Computed values

With a collision-limit estimate on PBE0-D3(BJ) with Lindemann falloff, we obtain for the gas-phase reaction Al(N(CH3)2)2F → Al(N(CH3)2)(CH3N)F + CH3 (remark: not checked against measurements) a log₁₀ k$_{ub}$ (s⁻¹), upper bound at T = 300 °C and p(N$_2$) = 100 Pa of -12.5.